Simulation summary

Calculations on the reaction Ge2H6 → GeH3* + GeH3* on a-HfO₂ with a surface OH coverage of 6.7 per nm² (1.19 nm² surface unit cell, gas-phase pressure of 10 Pa) with transition-state theory on optB88-vdW//r2SCAN+rVV10 (remark: r2SCAN+rVV10 missed its lab check on sticking probabilities; a lower path may exist; one patch of a glass that a learned potential made; with estimated vibrations) yield a log k (base 10, k in s⁻¹) for the surface reaction from the adsorbed state at 250 °C of 1.3.

With transition-state theory on optB88-vdW//r2SCAN+rVV10, we obtain for the reaction Ru(tmm)(CO)3 → Ru(tmm)(CO)2* + CO (Ru(tmm)(CO)3 = tricarbonyl(trimethylenemethane)ruthenium) at a full inhibitor layer of (dimethylamino)trimethylsilane (bound by SiMe3(NMe2) + H* → SiC3H9* + C2H7N; 2.7 per nm²) on amorphous MoO₃ slab with a surface OH density of 4.1 per nm², modeling the native oxide on molybdenum (1.46 nm² surface unit cell, gas-phase pressure of 10 Pa) (remark: not checked against measurements; one patch of a glass that a learned potential made; with estimated vibrations) a log k (base 10, k in s⁻¹) for the surface reaction from the adsorbed state at 250 °C of -4.7, a log10 of the back-reaction rate constant in s⁻¹ at 250 °C of 9.7, a log10 k_des (k_des in s⁻¹) for the gaseous product at 250 °C of 12.5 and a log10 of the reactive sticking probability at 250 °C of -16.8.

With transition-state theory on optB88-vdW//r2SCAN+rVV10, we obtain for the reaction Cu(dmap)2 → C10H23CuN2O2* + H* (by C-H scission, with the H going to the surface's N; Cu(dmap)2 = bis(1-dimethylamino-2-propoxo)copper) on bare TiN(100) surface (1.78 nm² surface unit cell, gas-phase pressure of 10 Pa) (remark: r2SCAN+rVV10 missed its lab check on sticking probabilities; the adsorbed molecule has a nearly broken bond; with estimated vibrations) a log k (base 10, k in s⁻¹) for the surface reaction from the adsorbed state at 250 °C of -0.6.

Calculations on the reaction O-[C3H9Si]* + AlHMe2 → O-AlHMe* + [C3H9Si]Me (AlHMe2 = hydridodimethylaluminium) at a full inhibitor layer of (dimethylamino)trimethylsilane (bound by SiMe3(NMe2) + H* → SiC3H9* + C2H7N; 2.8 per nm²), less one molecule per cell, on a-SiO₂ with a surface OH coverage of 4.1 per nm² (1.45 nm² surface unit cell, gas-phase pressure of 10 Pa) with transition-state theory on HSE06-D3(BJ)//r2SCAN+rVV10 (remark: not checked against measurements; one patch of a glass that a learned potential made; the slab has a lower form; with estimated vibrations) yield a log k (base 10, k in s⁻¹) for the surface reaction from the adsorbed state at 250 °C of -3.6.

Calculations on the reaction HfI4 → HfI4* (between the inhibitors) at a full inhibitor layer of bis(dimethylamino)dimethylsilane (bound by SiMe2(NMe2)2 → SiC4H12N* + C2H6N*; 1.3 per nm²) on bare W(110) (1.48 nm² cell, gas at 10 Pa) with transition-state theory on rev-vdW-DF2//r2SCAN+rVV10 (remark: not checked against measurements; from a constrained structure, not a true saddle; the inhibitors move aside, over an unknown barrier; the top may be a constrained point on the way into the layer; with estimated vibrations) yield a log k (base 10, k in s⁻¹) for the surface reaction from the adsorbed state at 250 °C of 0.4.

Calculations on the reaction Ru(acac)2(CO)2 → Ru(acac)2(CO)* + CO (Ru(acac)2(CO)2 = bis(acetylacetonato)dicarbonylruthenium) on a-Al₂O₃ with a surface OH coverage of 7.2 per nm² (2.22 nm² surface unit cell, gas-phase pressure of 10 Pa) with transition-state theory on rev-vdW-DF2//r2SCAN+rVV10 (remark: this method missed its lab check on sticking probabilities; a higher saddle may lie on the way; an unconfirmed saddle; an upper limit; one patch of a glass that a learned potential made; the slab has a lower form; with estimated vibrations) yield a log k (base 10, k in s⁻¹) for the surface reaction from the adsorbed state at 250 °C of -6.9.

Calculations on the reaction hexyne → C6H10* (in which its C bonds to the surface's N; hexyne = 3-hexyne) on bare cubic TaN(100), distorted (1.54 nm² cell, gas at 10 Pa) with transition-state theory on optB88-vdW//r2SCAN+rVV10 (remark: r2SCAN+rVV10 missed its lab check on sticking probabilities; a structure isn't fully relaxed; its electronic state is in doubt; the ideal slab's distortion is peculiar to this cell; with estimated vibrations) yield a log k (base 10, k in s⁻¹) for the surface reaction from the adsorbed state at 250 °C of -1.3.

Calculations on the reaction HfCp(NMe2)3 → C11H22HfN3* + H* (by C-H scission; HfCp(NMe2)3 = (cyclopentadienyl)tris(dimethylamido)hafnium) at a full inhibitor layer of octylphosphonic acid (bound by OctPO3H2 → PC8H18O3* + ½ H2; 5.7 per nm²), less one molecule per cell, on clean (0001) facet of Ru (1.57 nm² surface unit cell, gas-phase pressure of 10 Pa) with transition-state theory on optB88-vdW//r2SCAN+rVV10 (remark: not checked against measurements; from a constrained structure, not a true saddle; the inhibitors move aside, over an unknown barrier; the reference layer relaxed to a lower form; with estimated vibrations) yield a log k (base 10, k in s⁻¹) for the surface reaction from the adsorbed state at 250 °C of -60.0.